Computed values

[r2SCAN+U] Li₂NiMnP₂O₈ in P2₁/m: formation energy = -2.4 eV atom⁻¹
[r2SCAN meta-GGA] GaCuY in C2/m: formation energy = -0.6 eV atom⁻¹
[r2SCAN meta-GGA] Pt₆Pd₂Ni₃ in P-1: formation energy = -0.1 eV atom⁻¹
[r2SCAN+rVV10] CsSbO₃ in R-3: formation energy = -1.8 eV atom⁻¹
[r2SCAN meta-GGA] NiMnZr in Imma: formation energy = -0.3 eV atom⁻¹
[r2SCAN meta-GGA] AmCe₅N₆ in C2/m: formation energy = -1.6 eV atom⁻¹
[r2SCAN meta-GGA] YNi4Cu in Cmmm: formation energy = -0.3 eV atom⁻¹
[r2SCAN meta-GGA] dhcp Gd: formation energy = 0.0 eV atom⁻¹
[r2SCAN+rVV10] Bi₂AgSr₂ in C2/m: formation energy = -0.8 eV atom⁻¹
[r2SCAN meta-GGA] Na₂TbMoO₈P in Ibca: formation energy = -2.7 eV atom⁻¹
[r2SCAN meta-GGA] AuLi₃ in Fm-3m: formation energy = -0.4 eV atom⁻¹
[r2SCAN+rVV10] MnYBa₂Te₅ in Cmc2₁: formation energy = -1.5 eV atom⁻¹
[r2SCAN meta-GGA] V₃CrS₆ in P6₃22: formation energy = -1.1 eV atom⁻¹
[r2SCAN+rVV10] AmLiCs₂Br₆ in Fm-3m: formation energy = -2.0 eV atom⁻¹
[r2SCAN+rVV10] Ca₂SbS in R-3m: formation energy = -1.7 eV atom⁻¹
[r2SCAN meta-GGA] LiNbIrAl in F-43m: formation energy = -0.7 eV atom⁻¹
[r2SCAN+rVV10] RhCdRbBr₆ in P312: formation energy = -1.0 eV atom⁻¹
[r2SCAN meta-GGA] Ce(CN2)Br in P21/m: formation energy = -1.3 eV atom⁻¹
[r2SCAN meta-GGA] MgMnPd14 in P4/mmm: formation energy = -0.2 eV atom⁻¹
[r2SCAN meta-GGA] Ru₂KRb₃O₈ in P-3m1: formation energy = -1.5 eV atom⁻¹
[r2SCAN meta-GGA] GaInPd₆Ba₂ in R-3: formation energy = -0.6 eV atom⁻¹
[r2SCAN meta-GGA] Al₂GaBiO₆ in C2/c: formation energy = -2.4 eV atom⁻¹
[r2SCAN meta-GGA] La8FeAg2 in C2/m: formation energy = 0.0 eV atom⁻¹
[r2SCAN+rVV10] Tl₂U₃Po₆ in C2/m: formation energy = -0.6 eV atom⁻¹
[r2SCAN meta-GGA] InSr₄Ge₃ in Pmm2: formation energy = -0.7 eV atom⁻¹
[r2SCAN meta-GGA] LiAg2Bi3S6 in C2/m: formation energy = -0.5 eV atom⁻¹
[r2SCAN+rVV10] PbNaCs₂P₂ in Ibam: formation energy = -0.4 eV atom⁻¹
[r2SCAN+rVV10] K4La3NpSe8 in R-3m: formation energy = -2.0 eV atom⁻¹
[r2SCAN meta-GGA] Ga₄LaNaS₈ in Fddd: formation energy = -1.2 eV atom⁻¹
[r2SCAN meta-GGA] EuPdIn in Pnma: formation energy = -0.8 eV atom⁻¹
[r2SCAN+U] BaCr3(BO3)4 in R32: formation energy = -2.6 eV atom⁻¹
[r2SCAN+rVV10] C₆H₁₁N₁₅O₆ in P-1: formation energy = 0.0 eV atom⁻¹